DFT results

1. MnCoAs in P4/nmm: r²SCAN −ΔE_rxn for N₂ uptake 1.19 eV per molecule, first-step N₂ uptake by mass 7.4 %